* Nb4ZnSnC2 (space group P-6m2): SevenNet-0 (machine-learned potential) B_0 153 GPa
* NaBeP (space group P-6m2): AM05 lowest zone-centre optic mode frequency (negative when imaginary) 145.6 1/cm
* In2AlP2As (space group Cm): DFT-r2SCAN average distance between In and its 4 nearest neighbours 2.569 Å
* ordered Cs0.5K0.5HS (space group Pm), -2% biaxial strain in the (100) plane: DFT-r2SCAN cell volume per atom 27.2 Å3/atom
* NbIr2 (space group I4_1/amd): DFT-r2SCAN density of electronic states g(E) within roughly 0.4 eV on either side of the Fermi level 1.151 states/eV per atom, maximum zone-centre vibrational frequency of the computational cell 285.1 1/cm
* Ag2CdGeTe2Se2 (space group C2), -1.5% biaxial strain in the (100) plane: DFT-r2SCAN cell volume per atom 28.9 Å3/atom
* MgHfCu4 (space group F-43m): PET-MAD-S 1.6 (machine-learned potential) cell volume per atom 14.1 Å3/atom
* Mg2HgZn3Te6 (space group P3m1), on the lattice of Cd2HgZn3Te6: DFT-PBEsol calculated E_g (direct) 0.554 eV
* Na2BaO2 (space group P-3m1): MACE-MPA-0 (machine-learned potential) arithmetic mean of the Voigt and Reuss shear moduli 31.29 GPa, Hill-averaged Young's modulus 77.92 GPa, c11 90.04 GPa, c12 27.86 GPa, c13 34.72 GPa, c33 84.21 GPa
* PNO2F6 (space group Cmmm): r²SCAN+D3(BJ) lowest zone-centre optic mode frequency (negative when imaginary) 22.49 1/cm
* CaAgZnSi2 (space group I-4m2), -1.5% biaxial strain in the (001) plane: DFT-r2SCAN unit-cell parameter a 4.127 Å, lattice parameter c 10.58 Å, calculated density 4.965 g/cm³, mean distance to the closest neighbouring atom 2.571 Å, shortest bond length from Ca to its first coordination sphere 3.139 Å, maximum first-shell bond length around calcium 3.355 Å
* Ta4VCN4 (space group P3m1): DFT-r2SCAN intrinsic resistivity at 300 K 32.5 μΩ cm